[transition-state theory on optB88-vdW//r2SCAN+rVV10 (no better than guessing on published processes)] bare W(110) vs. amorphous Si3N4 (4.3 nm⁻² NH2, 4.3 nm⁻² NH), initial uptake of Mo(CO)6 after the inhibitor hexafluoroacetylacetone (enol) (100 Pa; a layer with a one-molecule gap in each cell wherever it stays), precursor at 10 Pa (remark: r2SCAN+rVV10 missed its lab check on sticking probabilities; first steps on ideal surfaces, not a film's selectivity; one patch of a glass that a learned potential made; the slab has a lower form; this approach missed its lab check on selectivity; uptake on W(110) may be too high): log10 of the uptake rate on W(110) over that on Si3N4 (150 °C) = 11.7, log10 of the uptake rate on W(110) over that on Si3N4 (250 °C) = 10.1, log10 of the uptake rate on W(110) over that on Si3N4 (350 °C) = 9.0